Simulation summary

Crystal & Space group & Case & Functional & N(E) within ~0.2 eV of E$_{F}$ [states/eV per atom] \\
\hline
InNi$_{6}$Sb & P$\bar{6}$m2, hexagonal & at the lattice parameters of Pd$_{6}$InSb & GGA-PBEsol & 1.204 \\